formula; case; functional; remark; result
CH3CHCC(ads) → CH3CCC(ads) + H(ads) on CoSi2(110) with mixed Co/Si termination; -; harmonic transition-state theory on optB88-vdW//rev-vdW-DF2; the same calculation in rev-vdW-DF2 missed its lab check on barriers; "log10 k_fwd (s⁻¹) at 200 °C 6.2; log10 k_fwd (s⁻¹) at 300 °C 7.4; log10 k_fwd (s⁻¹) at 400 °C 8.3; log10 kb (s⁻¹ per site, unit coverages) at 300 °C 6.9"
(CH3)2NNH2(ads) → CH3N(CH2)NH2(ads) + H(ads) on Rh(111) at a NH precoverage of 7.9 nm⁻²; simulation cell of 1.01 nm² in the surface plane; harmonic transition-state theory on optB88-vdW//rev-vdW-DF2; "the same calculation in rev-vdW-DF2 missed its lab check on clean surfaces' barriers; the barrier may be too high, as the path starts above the reactants' lowest state; may be too fast, as any rise to the separated fragments isn't counted"; "log10 k_fwd (s⁻¹) at 200 °C -1.4; log10 k_fwd (s⁻¹) at 300 °C 1.0; log10 k_fwd (s⁻¹) at 400 °C 2.7; log10 γ (reaction probability per gas-phase collision with the surface, no blocking by the layer, 300 °C) -9.4"
HI* dissociation to H* + I* on I-precovered (6.5 nm⁻²) Al-terminated Al3Ta(110); simulation cell of 1.4 nm² in the surface plane; harmonic transition-state theory on rev-vdW-DF2; "this method missed its lab check on clean surfaces' barriers; the layer has a lower arrangement that the search missed"; "log10 k_fwd (s⁻¹) at 200 °C 6.0; log10 k_fwd (s⁻¹) at 300 °C 7.1; log10 k_fwd (s⁻¹) at 400 °C 7.9; log10 γ (reaction probability per gas-phase collision with the surface, no blocking by the layer, 300 °C) -5.4"
reaction MoCp2Cl2* → MoCp2Cl* + Cl* on Mo(110) precovered with 24.0 B per nm²; simulation cell of 1.75 nm² in the surface plane; harmonic transition-state theory on RPBE//rev-vdW-DF2; "the search may have missed a lower arrangement of the layer; may be too fast, as any rise to the separated fragments isn't counted"; "log10 k_fwd (s⁻¹) at 200 °C 12.4; log10 k_fwd (s⁻¹) at 300 °C 12.6; log10 k_fwd (s⁻¹) at 400 °C 12.7; log10 of the reaction probability per incident gas molecule at 300 °C -0.7"
CH3CCH(ads) → CH3CC(ads) + H(ads) on Ti5Si3(0001) with mixed Si/Ti termination; -; harmonic transition-state theory on rev-vdW-DF2; "this method missed its lab check on barriers; the program warned about an electronic state"; "log10 k_fwd (s⁻¹) at 200 °C 3.0; log10 k_fwd (s⁻¹) at 300 °C 4.9; log10 k_fwd (s⁻¹) at 400 °C 6.3; log10 kb (s⁻¹ per site, unit coverages) at 300 °C -1.2; log10 of the reaction probability per incident gas molecule at 300 °C 0.0"
reaction TiCpCl3* → TiCl3* + (Cp)* on Al-terminated Al3Ti(110) precovered with 5.0 C2H5 per nm²; simulation cell of 1.4 nm² in the surface plane; harmonic transition-state theory on r²SCAN+rVV10//rev-vdW-DF2; "the same calculation in rev-vdW-DF2 missed its lab check on clean surfaces' barriers; the program warned about an electronic state; the layer rearranges into a higher form than its reference, and a lower one may exist; a lower path, on which other bonds change too, may exist; may be too fast, as any rise to the separated fragments isn't counted"; "log10 k_fwd (s⁻¹) at 200 °C -26.2; log10 k_fwd (s⁻¹) at 300 °C -19.2; log10 k_fwd (s⁻¹) at 400 °C -14.3; log10 γ (reaction probability per gas-phase collision with the surface, no blocking by the layer, 300 °C) -32.5"
the reaction H2* → 2 H* on Si-terminated IrSi(011) (axes b < a < c) precovered with 7.6 Si per nm²; 1.57 nm² cell; harmonic transition-state theory on RPBE//rev-vdW-DF2; -; "log10 k_fwd (s⁻¹) at 200 °C 5.8; log10 k_fwd (s⁻¹) at 300 °C 6.4; log10 k_fwd (s⁻¹) at 400 °C 6.9; log10 kb (s⁻¹ per site, unit coverages) at 300 °C 1.9; log10 of the reaction probability per incident gas molecule at 300 °C -6.2"
reaction Ru(CH2CHCHCH2)(PhEt)* + O* → Ru(cyclo[C(CHCH3)CHCHCHCHCH])(CH2CHCHCH2)* + OH* on Ru(0001); PhEt: ethylbenzene; harmonic transition-state theory on optB88-vdW//rev-vdW-DF2; "the same calculation in rev-vdW-DF2 missed its lab check on barriers; a bond is so stretched that an adsorbate may be little more than its pieces; the barrier may be too low, as DFT didn't follow the whole path; the barrier may be far too high, as the path may not begin at the reactant's lowest pose"; "log10 of the forward rate constant in site⁻¹ s⁻¹ at 200 °C and unit coverages -4.8; log10 of the forward rate constant in site⁻¹ s⁻¹ at 300 °C and unit coverages -1.8; log10 of the forward rate constant in site⁻¹ s⁻¹ at 400 °C and unit coverages 0.3"
SiCl2CH3* dissociation to SiClCH3* + Cl* over Si-terminated HfSi(210) (lattice constants b < c < a); -; harmonic transition-state theory on RPBE//rev-vdW-DF2; -; "log10 k_fwd (s⁻¹) at 200 °C 12.3; log10 k_fwd (s⁻¹) at 300 °C 12.4; log10 k_fwd (s⁻¹) at 400 °C 12.5; log10 kb (s⁻¹ per site, unit coverages) at 300 °C 8.8"
bond cleavage in SiI3CH3* yielding CH3* and SiI3* on a hexagonal MoSi2(10-11) surface terminated by Si atoms; -; harmonic transition-state theory on r²SCAN+rVV10//rev-vdW-DF2; the same calculation in rev-vdW-DF2 missed its lab check on barriers; "log10 k_fwd (s⁻¹) at 200 °C -5.7; log10 k_fwd (s⁻¹) at 300 °C -2.4; log10 k_fwd (s⁻¹) at 400 °C -0.2; log10 of the reaction probability per incident gas molecule at 300 °C -14.0"
the reaction HCO* → CH* + O* on Al/Ru-terminated RuAl(110); -; harmonic transition-state theory on rev-vdW-DF2; this method missed its lab check on barriers; "log10 k_fwd (s⁻¹) at 200 °C 7.9; log10 k_fwd (s⁻¹) at 300 °C 8.8; log10 k_fwd (s⁻¹) at 400 °C 9.5; log10 kb (s⁻¹ per site, unit coverages) at 300 °C 0.8"
SiH3Cl(ads) → SiH3(ads) + Cl(ads) on NbSi2(10-12) (Si termination, I precoverage 5.2 nm⁻²); simulation cell of 1.53 nm² in the surface plane; harmonic transition-state theory on rev-vdW-DF2; "this method missed its lab check on clean surfaces' barriers; the saddle has no imaginary mode on a rigid slab; the surface itself rearranges; the layer rearranges into a higher form than its reference, and a lower one may exist"; "log10 k_fwd (s⁻¹) at 200 °C 8.3; log10 k_fwd (s⁻¹) at 300 °C 8.7; log10 k_fwd (s⁻¹) at 400 °C 9.0; log10 γ (reaction probability per gas-phase collision with the surface, no blocking by the layer, 300 °C) -2.9"
the reaction Ti(C6H6)* → Ti* + C6H6* on Si/Ti-terminated C54-TiSi2(131) (axes a < b < c); -; harmonic transition-state theory on r²SCAN+rVV10//rev-vdW-DF2; "the same calculation in rev-vdW-DF2 missed its lab check on barriers; a much lower path may exist; only an estimate, as no saddle converged"; "log10 k_fwd (s⁻¹) at 200 °C -5.1; log10 k_fwd (s⁻¹) at 300 °C -1.9; log10 k_fwd (s⁻¹) at 400 °C 0.4; log10 kb (s⁻¹ per site, unit coverages) at 300 °C 8.0"
the reaction Al(C2H5)3Cl* + Cu* → Al(C2H5)2Cl* + Cu(C2H5)* on Al/Cu-terminated η2-CuAl(001) (axes b < c < a); -; harmonic transition-state theory on r²SCAN+rVV10//rev-vdW-DF2; "the same calculation in rev-vdW-DF2 missed its lab check on barriers; the saddle is only one stage's, and another may be higher; DFT didn't follow the whole path"; "log10 of the forward rate constant in site⁻¹ s⁻¹ at 200 °C and unit coverages 7.0; log10 of the forward rate constant in site⁻¹ s⁻¹ at 300 °C and unit coverages 8.1; log10 of the forward rate constant in site⁻¹ s⁻¹ at 400 °C and unit coverages 8.8; log10 kb (s⁻¹ per site, unit coverages) at 300 °C -1.2"
dissociation step SiOC(CF3)(CHC(CF3)(O))(a) → hfac(a) + Si(a) at the (100) face of Ir; hfac: hexafluoroacetylacetonate; harmonic transition-state theory on rev-vdW-DF2; this method missed its lab check on barriers; "log10 k_fwd (s⁻¹) at 200 °C 8.6; log10 k_fwd (s⁻¹) at 300 °C 9.4; log10 k_fwd (s⁻¹) at 400 °C 9.9; log10 kb (s⁻¹ per site, unit coverages) at 300 °C 4.6"
formation of Mo(CO)6* and NH3* from Mo(NH3)(CO)6* on the Mo/N-terminated (001) facet of β-phase Mo2N; -; harmonic transition-state theory on RPBE//rev-vdW-DF2; only an estimate, as no saddle converged; "log10 k_fwd (s⁻¹) at 200 °C 11.4; log10 k_fwd (s⁻¹) at 300 °C 12.1; log10 k_fwd (s⁻¹) at 400 °C 12.6"
splitting of surface-bound Al(CH3)2Cl into surface-bound Al(CH3)2 and Cl on the Al/Rh-terminated (110) face of RhAl already carrying 15.8 adsorbed rhodium atoms per square nanometer; simulation cell of 1.01 nm² in the surface plane; harmonic transition-state theory on optB88-vdW//rev-vdW-DF2; "the same calculation in rev-vdW-DF2 missed its lab check on clean surfaces' barriers; an adsorbed state may be short-lived; it may split as it lands; may be too fast, as any rise to the separated fragments isn't counted"; "log10 k_fwd (s⁻¹) at 200 °C 10.0; log10 k_fwd (s⁻¹) at 300 °C 10.4; log10 k_fwd (s⁻¹) at 400 °C 10.7"
reaction Al(C2H5)(acac)* → Al(C2H5)* + acac* on Al-terminated Ni2Al3(10-11); acac: acetylacetonate; harmonic transition-state theory on RPBE//rev-vdW-DF2; -; "log10 k_fwd (s⁻¹) at 200 °C 0.9; log10 k_fwd (s⁻¹) at 300 °C 3.1; log10 k_fwd (s⁻¹) at 400 °C 4.6; log10 kb (s⁻¹ per site, unit coverages) at 300 °C 3.8"
the reaction SiBrI3* → SiI3* + Br* on Si-terminated Mo5Si3(110); -; harmonic transition-state theory on RPBE//rev-vdW-DF2; -; "log10 k_fwd (s⁻¹) at 200 °C 7.6; log10 k_fwd (s⁻¹) at 300 °C 8.5; log10 k_fwd (s⁻¹) at 400 °C 9.1; log10 kb (s⁻¹ per site, unit coverages) at 300 °C 6.2; log10 of the reaction probability per incident gas molecule at 300 °C -3.9"
reaction cyclo[C(CH3)(SiCl2)CHCHCHCH]* → (MeCp)* + SiCl2* on Sc/Si-terminated ScSi(010) (axes c < a < b); -; harmonic transition-state theory on RPBE//rev-vdW-DF2; "the path may rise further; the barrier may be far too high, as the path may not begin at the reactant's lowest pose; only an estimate, as no saddle converged; further bonds break past the saddle"; "log10 k_fwd (s⁻¹) at 200 °C 13.0; log10 k_fwd (s⁻¹) at 300 °C 13.1; log10 k_fwd (s⁻¹) at 400 °C 13.1; log10 kb (s⁻¹ per site, unit coverages) at 300 °C -0.2"
reaction Hf(N(CH3)2)4* + H* → Hf(N(CH3)2)3* + HN(CH3)2* on Hf/N-terminated HfN(100); -; harmonic transition-state theory on r²SCAN+rVV10//rev-vdW-DF2; "the same calculation in rev-vdW-DF2 missed its lab check on barriers; the saddle is only one stage's, and another may be higher; a lower minimum lies just before the saddle; DFT didn't follow the whole path"; "log10 of the forward rate constant in site⁻¹ s⁻¹ at 200 °C and unit coverages -7.1; log10 of the forward rate constant in site⁻¹ s⁻¹ at 300 °C and unit coverages -3.8; log10 of the forward rate constant in site⁻¹ s⁻¹ at 400 °C and unit coverages -1.5"
Al(CH3CH(CH2)CH3)2(CH2CHCH2)* → Al(CH3CH(CH2)CH3)(CH2CHCH2)* + CH3CH(CH2)CH3* step on an Al-terminated NiAl(100) slab; -; harmonic transition-state theory on RPBE//rev-vdW-DF2; -; "log10 k_fwd (s⁻¹) at 200 °C 8.2; log10 k_fwd (s⁻¹) at 300 °C 8.9; log10 k_fwd (s⁻¹) at 400 °C 9.4; log10 kb (s⁻¹ per site, unit coverages) at 300 °C 0.3; log10 of the reaction probability per incident gas molecule at 300 °C -0.6"
reaction Cu(P(CH3)3)(acac)* → Cu(CH3C(O)CHC(CH2)O)(P(CH3)3)* + H* on Al-terminated θ-CuAl2(001) precovered with 5.5 C2H5 per nm²; 1.83 nm² cell, acac: acetylacetonate; harmonic transition-state theory on rev-vdW-DF2; "this method missed its lab check on clean surfaces' barriers; the surface itself rearranges; an adsorbed state may be short-lived; it may split as it lands; the layer rearranges into a higher form than its reference, and a lower one may exist; may be too fast, as any rise to the separated fragments isn't counted"; "log10 k_fwd (s⁻¹) at 200 °C -6.2; log10 k_fwd (s⁻¹) at 300 °C -3.6; log10 k_fwd (s⁻¹) at 400 °C -1.7"
SiH4_ads + F_ads → SiH3_ads + HF_ads on the Si-terminated tetragonal WSi2(112) surface pre-covered by 16.9 fluorine atoms per square nanometre; simulation cell of 1.24 nm² in the surface plane; harmonic transition-state theory on r²SCAN+rVV10//rev-vdW-DF2; "the same calculation in rev-vdW-DF2 missed its lab check on clean surfaces' barriers; the surface itself rearranges; the layer rearranges into a lower form than its reference; the layer has a lower arrangement that the search missed; the layer rearranges into a higher form than its reference, and a lower one may exist; may include a further rebuilding of the surface"; "log10 of the forward rate constant in site⁻¹ s⁻¹ at 200 °C and unit coverages -14.0; log10 of the forward rate constant in site⁻¹ s⁻¹ at 300 °C and unit coverages -9.7; log10 of the forward rate constant in site⁻¹ s⁻¹ at 400 °C and unit coverages -6.6"